First-principles data

We ran r2SCAN meta-GGA on interstitial O in monoclinic ZrO2 (charge +2) and found that its Bader charge of one O atom 2.8 Å from the defect center is -1.35 e, its Bader charge of one O atom 3.0 Å from the defect center is -1.36 e, its Bader charge of one Zr atom 3.0 Å from the defect center is 2.66 e, its Bader charge of one O atom 3.1 Å from the defect center is -1.35 e, its mean Bader charge on 2 Zr atoms at 3.1 Å from the defect centre is 2.65 e and its mean Bader charge on 2 O atoms at 3.2 Å from the defect centre is -1.33 e. We ran r2SCAN meta-GGA on substitutional Te on the O site in bixbyite In2O3 (#206) (charge 0) and found that its Bader charge of one O atom 4.3 Å from the defect center is -1.27 e, its Bader charge of one O atom 4.4 Å from the defect center is -1.27 e and its Bader charge of one O atom 4.6 Å from the defect center is -1.28 e. When an O atom (in C7H12NOZr; bonded to H and Zr; accepting an H bond from O, donating an H bond to O) of the adsorbed product of the step O-Zr(C5H5)(NMe2)2* + H2O → O-Zr(C5H5)(NMe2)(OH)* + HNMe2 (earlier: ZrCp(NMe2)3 binds at O-H and loses NMe2 as HNMe2) on α-cristobalite SiO2(101) with 4.9 single silanols per nm² (coverage 0.61 per nm²) is calculated with r2SCAN on r2SCAN+rVV10 geometries (remark: the product may have lower forms), the Bader atomic charge q(O) in the electronic ground state is -1.30 e, the net Bader charge of the core-ionized oxygen atom, core-hole charge included is -0.97 e and the adsorbate's uptake of Bader electrons in response to core ionisation (overstates the charge transfer) is 0.14. When an O atom (bonded to N) of intact adsorbed N2O on Si(100)-p(2×2) (clean, buckled dimers) (coverage 0.85 per nm²) is calculated with r2SCAN on r2SCAN+rVV10 geometries (remark: at best metastable, as a reacted form is lower), the Bader atomic charge q(O) in the electronic ground state is -0.49 e.